1. monoclinic ZrO2 (P21/c), N on O's site next to N on O's site, charge +3, spin 1/2, on the O site with 3 Zr at a mean 2.09 Å and the O site with 3 Zr at a mean 2.09 Å, about C1 symmetry, nucleus: O with 4 Zr at 2.15 to 2.27 Å, 2.99 Å from the atom with the most spin: PBEsol on HSE06 geometries ¹⁷O Fermi contact term -2.35 MHz, axial component of the ¹⁷O hyperfine tensor, (A∥ − A_iso)/2 -2.61 MHz, Voronoi atomic spin population ρ 0.018 electrons
2. theta-Al2O3, defect pair of substitutional gallium on the aluminum site and an oxygen vacancy defect, charge +1, spin 1/2, on the Al site with 4 O at a mean 1.77 Å and the O site with 3 Al at a mean 1.83 Å, about Cs symmetry, nucleus: O with 2 Al at 1.75 to 1.87 Å and 1 Ga at 1.83 Å, 1.83 Å from the atom with the most spin, mean of 2 alike: DD-PBE0 on HSE06 geometries (remark: this charge is never the stable one) ¹⁷O Fermi contact term -37.0 MHz, axial component of the ¹⁷O hyperfine tensor, (A∥ − A_iso)/2 -11.0 MHz, eQV_zz/h at the ¹⁷O nucleus 5.10 MHz, Voronoi atomic spin population ρ 0.063 electrons
3. monoclinic HfO2 (P21/c), Sn on Hf's site next to interstitial Cu, charge 0, spin 1/2, about C1 symmetry, nucleus: O with 1 Sn at 2.15 Å and 3 Hf at 2.15 to 2.23 Å, 2.15 Å from the atom with the most spin: PBEsol on HSE06 geometries (remark: this charge is never the stable one) ¹⁷O Fermi contact term -37.5 MHz, axial component of the ¹⁷O hyperfine tensor, (A∥ − A_iso)/2 -7.24 MHz, eQV_zz/h at the ¹⁷O nucleus -1.61 MHz, Voronoi atomic spin population ρ 0.055 electrons
4. monoclinic Ga2O3, substitutional rhenium on the gallium site, charge +3, spin 1/2, on the Ga site with 6 O at a mean 2.00 Å, about Cs symmetry, nucleus: O with 1 Re at 1.88 Å and 2 Ga at 1.92 to 2.13 Å, 1.88 Å from the atom with the most spin, mean of 2 alike: DD-PBE0 on HSE06 geometries ¹⁷O Fermi contact term -0.79 MHz, axial component of the ¹⁷O hyperfine tensor, (A∥ − A_iso)/2 -12.4 MHz, eQV_zz/h at the ¹⁷O nucleus -2.31 MHz, Voronoi atomic spin population ρ 0.061 electrons
5. ordered Hf0.5Zr0.5O2 (Pc), defect pair of substitutional silicon on the hafnium site and an oxygen self-interstitial, polar orthorhombic phase, Hf and Zr in alternate (001) planes, charge -1, spin 1/2, about C1 symmetry, nucleus: O with 1 Si at 1.75 Å, 1 O at 1.98 Å and 2 Zr at 2.14 to 2.29 Å, part of the defect and with the most spin: r2SCAN on HSE06 geometries (remark: this charge is never the stable one; in a test radical the isotropic part was over 25% off the all-electron value) ¹⁷O Fermi contact term -93.7 MHz, axial component of the ¹⁷O hyperfine tensor, (A∥ − A_iso)/2 -79.4 MHz
6. MgO (Fm-3m), defect pair of substitutional lithium on the magnesium site and substitutional lithium on the magnesium site, charge 0, spin 1, about D2h symmetry, nucleus: O with 6 Mg at 2.10 to 2.17 Å, 2.77 Å from the atom with the most spin, mean of 2 alike: PBEsol on HSE06 geometries (remark: HSE06, which gave the structure, may spread the hole too far; not a gapped ground state in this method) ¹⁷O Fermi contact term -2.95 MHz, axial component of the ¹⁷O hyperfine tensor, (A∥ − A_iso)/2 -7.24 MHz, eQV_zz/h at the ¹⁷O nucleus -1.50 MHz, Voronoi atomic spin population ρ 0.097 electrons